Simulation summary

formula, system, method, remark, net Rh GPC at 200 °C [atoms/nm²]
thermal ALD of Rh on Rh(211) from alternating pulses of (η5-C5H5)Rh(CO)2 and H2, "doses: 10 Pa for 2 s then 100 Pa for 10 s, with 5 s purges", a mean-field microkinetic model on r²SCAN+rVV10//rev-vdW-DF2 (worse than guessing on published processes), "this model missed its lab check; every site acts as a step edge in the model; the precursor already loosens a ligand as it lands; the model has no sink for the precursor's carbon, so any that stays limits growth; the slab's lower magnetic state isn't used; no growth of Rh; that may be false, as this functional puts deposition too far uphill; not yet steady", 0.00